DFT results

| Formula | Symmetry | Case | Method | Remark | Result |
|---|---|---|---|---|---|
| AgAuIn2Bi2 | F222, no. 22 | - | HSE06 | doubtful: it relaxed to a cell whose proportions differ from the given one's by over 8% | N(E) within ~0.2 eV of E_F 0.326 states/eV per atom |
| Sr3Sc2Ag2O5Se2 | I4/mmm, no. 139 | - | r²SCAN | - | direction-averaged hole mass m_h (harmonic mean) 0.829 m₀ |
| Ir3Zn | P4/mmm, no. 123 | - | SevenNet-l3i5 (machine-learned potential) | without LO-TO splitting | highest Γ-point phonon frequency 177 cm^-1 |
| Rb2CaZnF6 | Fm-3m, no. 225 | - | rev-vdW-DF2 | - | ΔH_f -3.10 eV atom⁻¹ |
| GaAl3AsSb3 | Amm2, no. 38 | - | PET-OMAD-S (machine-learned potential) | without LO-TO splitting | highest Γ-point phonon frequency 347 cm^-1 |
| HfTaSi | Ima2 | on the lattice of HfZrSi | BEEF-vdW | - | calculated E_g 0.00 eV |
| GeSiO4 | Cmmm | - | PET-MAD-S 1.6 (machine-learned potential) | - | average lattice thermal conductivity at 300 K 49.98 W/mK; mean κ_lat of the monoisotopic crystal at T = 300 K 52.37 W/mK |
| SrGaBS4 | P4/nbm | - | MACE-MPA-0 (machine-learned potential) | - | shear modulus (VRH average) 22.30 GPa; Hill Young's modulus E_H 56.44 GPa; stiffness matrix element C11 62.14 GPa; stiffness matrix element C12 26.67 GPa; stiffness matrix element C13 18.16 GPa; stiffness matrix element C33 120.2 GPa |
| Ba2Rh2Zn | R-3m, no. 166 | - | r2SCAN+SOC | - | ΔH_f -0.33 eV atom⁻¹ |
| Ag2ScSn | P4/mmm | - | rSCAN | - | N(E) within ~0.2 eV of E_F 0.556 states/eV per atom; ⟨v_F⟩ 5.517 10⁵ m/s |
| TiAl2 | P6222, no. 180 | same cell size and shape as TiSi2 | r²SCAN | - | lowest zone-centre optic mode frequency (negative when imaginary) -161.5 cm^-1 |
| Hg2Mg4SeTe5 | P3m1, no. 156 | uniaxial strain ∥ [11-20]: +1.6% | HSE06 | - | calculated E_g 0.66 eV |
| CaPbTi2O6 | Pmm2, no. 25 | - | mBJ | - | direction-averaged hole mass m_h (harmonic mean) 1.614 m₀ |
| BaAg2SiSe4 | I222 | - | HSE06 | - | average volume per atom 26.6 Å³/atom |
| GaAl2N3 | P3m1 | at 3 GPa | r²SCAN | - | lattice constant a 3.106 Å; cell length c 7.611 Å; theoretical density 4.327 g/cm3; mean distance to the closest neighbouring atom 1.888 Å; smallest first-neighbour distance of gallium 1.921 Å; distance from gallium to the furthest atom in its first coordination sphere 1.951 Å |
| Ti2TaSn | Cmcm, no. 63 | - | r2SCAN+SOC | - | average volume per atom 17.9 Å³/atom |